## H2CdO2 (P-3m1)
PBE+D3(BJ) results
a-axis lattice constant: 3.553 angstrom
lattice parameter c: 4.584 angstrom
crystallographic density Dx: 4.852 g/cm³
mean NN distance: 1.247 angstrom
Cd–neighbour distance averaged over the 6 closest atoms: 2.331 angstrom
experiment: a = 3.499 Å (brucite type), density = 4.79 g/cm³ (given as specific gravity)